gaseous Rh(hfac)(chd) (chd: 1,3-cyclohexadiene, hfac: hexafluoroacetylacetonato) was studied in PBE0-D3(BJ), where its dipole moment equals 3.84 D, its HOMO energy equals -6.61 eV, its calculated HOMO-LUMO gap equals 4.24 eV, its zero-point energy equals 507.5 kJ/mol, its standard entropy at 298 K equals 581 J/(mol K) and its harmonic wavenumber of the strongest infrared band equals 1235 cm-1. gaseous SeI (name: selenium monoiodide) was studied in ωB97M-V without VV10//ωB97X-D3(BJ), where its dipole moment equals 0.23 D. Within ωB97M-V without VV10//ωB97X-D3(BJ), gaseous TaF2(NH2) (name: amidodifluorotantalum) is found to have a dipole moment of 2.75 D. Within scalar-relativistic r²SCAN, a free pair of neutral aluminum and strontium atoms (lowest state found, a positive value means Sr is the positive end of the dipole) is found to have a dipole moment (0.5 Å apart) of 2.79 D, a dipole moment (0.6 Å apart) of 3.59 D, a dipole moment (0.7 Å apart) of 3.92 D, a dipole moment (0.8 Å apart) of 5.11 D, a dipole moment (0.9 Å apart) of 4.92 D and a dipole moment (1 Å apart) of 5.09 D.